Computed values

| Formula | Symmetry | System | measured | Theory | Remark | Surface energy [J/m2] |
|---|---|---|---|---|---|---|
| Th5Bi3 | P63/mcm | (11-20) surface plane | - | r2SCAN+rVV10 | - | 1.20 |
| AlWO4 | P21/c | (111) surface plane | - | r2SCAN+U | - | 1.11 |
| HfO2 | P42/nmc | (103) surface plane | - | r2SCAN | - | 1.35 |
| CuAlSi2P4 | I-4 | (001) surface | - | r2SCAN+rVV10 | may be polar | 1.38 |
| La3MgO | Pm-3m | (111) surface plane | - | r2SCAN+rVV10 | - | 1.10 |
| RhPO4 | C2/m | (110) surface plane | - | r2SCAN | - | 0.85 |
| Ta3WSi2 | Fmm2 | (111) surface | - | r2SCAN | - | 2.63 |
| MgAl2O4 | P2/c | (110) surface | MgAl2O4 (spinel, Fd-3m): mean surface energy = 1.8 J/m² (surface enthalpy, average over faces, derived indirectly, oxide melt solution calorimetry) | r2SCAN | - | 1.63 |
| Pr4Cu2Te3 | C2/m | (113) surface | - | r2SCAN | - | 0.62 |
| Sc2AgZn | Fm-3m | (100) surface plane | - | r2SCAN | - | 1.56 |
| TaPtSi | Pnma | (112) surface plane | - | r2SCAN | - | 1.92 |
| LaPdGa6 | P4/mmm | (112) surface plane | - | r2SCAN | - | 1.01 |
| PbHfO3 | Pbam | (011) surface plane | - | r2SCAN | - | 1.09 |
| L12 Pd3Sn | Pm-3m | (111) surface | - | r2SCAN | - | 1.28 |
| GaSbTe | Pnma | (001) surface plane | - | r2SCAN | - | 0.14 |
| hexagonal Sb2Te | - | (01-12) surface plane | - | r2SCAN+D4 | - | 0.43 |